Calculated properties

| compound | symmetry | system | theory | ionization energy [eV] |
|---|---|---|---|---|
| ordered Zr0.5Ti0.5S2 (010) surface | P2_1/m | 3.7 Å slab | PBE | 6.43 |
| cristobalite-like GeSe2 (110) surface | I-42d | 8.2 Å slab | optB86b-vdW | 6.13 |